Calculated properties

compound & case & functional & shortest C–Si bond length [angstrom] & longest C–Si bond length [angstrom] & d(C–C) to the adsorbate [angstrom] \\
\hline
bare 4H-SiC(11-20) & surface C atom (bonded to 3 Si, and to C of the adsorbate; 0.1 Å above the adsorbate-free surface's top heavy atom) beside intact adsorbed aniline, coverage 0.93 per nm² & r²SCAN+rVV10 & 1.89 & 1.97 & 1.64 \\